First-principles data

formula; space group; experiment; method; result
Cu₃KTe₂; C2/m; -; r2SCAN; "band gap pressure coefficient 78.8 meV/GPa; theoretical ∂Eg/∂(ln V) -2.60 eV; theoretical V(∂Eg^dir/∂V) -2.77 eV; bulk modulus of elasticity 33.0 GPa"
C₄H₁₂Si; Pnma; -; r2SCAN+rVV10; "band gap pressure coefficient 315 meV/GPa; theoretical ∂Eg/∂(ln V) -2.02 eV; theoretical V(∂Eg^dir/∂V) -2.02 eV; bulk modulus of elasticity 6.4 GPa"
Sn₂CaO₅; Cmcm; -; r2SCAN; "band gap pressure coefficient 51.3 meV/GPa; theoretical ∂Eg/∂(ln V) -7.34 eV; theoretical V(∂Eg^dir/∂V) -7.40 eV; bulk modulus of elasticity 143 GPa"
C12H12N4O3; P-1; -; r2SCAN+rVV10; "band gap pressure coefficient -74.6 meV/GPa; theoretical ∂Eg/∂(ln V) 1.13 eV; theoretical V(∂Eg^dir/∂V) 0.98 eV; bulk modulus of elasticity 15.1 GPa"
TiCs₂P₄O₁₃; P1̄; -; r2SCAN; "band gap pressure coefficient 61.5 meV/GPa; theoretical ∂Eg/∂(ln V) -1.53 eV; theoretical V(∂Eg^dir/∂V) -1.60 eV; bulk modulus of elasticity 24.9 GPa"
skutterudite cobalt triantimonide; -; bulk modulus 93 GPa (skutterudite); r2SCAN; "band gap pressure coefficient 35.4 meV/GPa; theoretical ∂Eg/∂(ln V) -3.26 eV; theoretical V(∂Eg^dir/∂V) -3.26 eV; bulk modulus of elasticity 92.1 GPa"
Ga₂InTe₃; C2/m; -; r2SCAN+rVV10; "band gap pressure coefficient -116 meV/GPa; theoretical ∂Eg/∂(ln V) 2.20 eV; theoretical V(∂Eg^dir/∂V) 2.04 eV; bulk modulus of elasticity 19.0 GPa"
Cu₃FrS₂; P3̄m1; -; r2SCAN+rVV10; "band gap pressure coefficient -88.5 meV/GPa; theoretical ∂Eg/∂(ln V) 1.81 eV; theoretical V(∂Eg^dir/∂V) 0.37 eV; bulk modulus of elasticity 20.4 GPa"
Mg₂Ba₅Sb₅F; Cmcm; -; r2SCAN+rVV10; "band gap pressure coefficient -26.5 meV/GPa; theoretical ∂Eg/∂(ln V) 0.97 eV; theoretical V(∂Eg^dir/∂V) 0.84 eV; bulk modulus of elasticity 36.5 GPa"
In₄MnZnSe₈; P4̄; -; r2SCAN+rVV10; "band gap pressure coefficient 8.0 meV/GPa; theoretical ∂Eg/∂(ln V) -0.29 eV; theoretical V(∂Eg^dir/∂V) -0.29 eV; d ln M/d ln V 0.04; bulk modulus of elasticity 36.2 GPa"
In2Al4O9; P-3c1; -; r2SCAN; "band gap pressure coefficient 35.1 meV/GPa; theoretical ∂Eg/∂(ln V) -7.83 eV; theoretical V(∂Eg^dir/∂V) -7.87 eV; bulk modulus of elasticity 223 GPa"
Cu2AlBS4; I-4; -; r2SCAN; "band gap pressure coefficient -11.2 meV/GPa; theoretical ∂Eg/∂(ln V) 1.15 eV; theoretical V(∂Eg^dir/∂V) 1.15 eV; bulk modulus of elasticity 103 GPa"
AgSnSeF; P4/nmm; -; r2SCAN; "band gap pressure coefficient 18.3 meV/GPa; theoretical ∂Eg/∂(ln V) -1.17 eV; theoretical V(∂Eg^dir/∂V) 1.08 eV; bulk modulus of elasticity 63.7 GPa"
ZrCuNaS₃; Cmcm; -; r2SCAN; "band gap pressure coefficient -11.4 meV/GPa; theoretical ∂Eg/∂(ln V) 0.49 eV; theoretical V(∂Eg^dir/∂V) 0.23 eV; bulk modulus of elasticity 42.9 GPa"
Fe2(HPO3)3; P63/m; -; r2SCAN+U; "band gap pressure coefficient -2.6 meV/GPa; theoretical ∂Eg/∂(ln V) 0.06 eV; theoretical V(∂Eg^dir/∂V) -0.02 eV; d ln M/d ln V 0.01; bulk modulus of elasticity 22.4 GPa"
Ag₂BaS₂; I4/mmm; -; r2SCAN; "band gap pressure coefficient 33.5 meV/GPa; theoretical ∂Eg/∂(ln V) -2.01 eV; theoretical V(∂Eg^dir/∂V) -2.46 eV; bulk modulus of elasticity 59.8 GPa"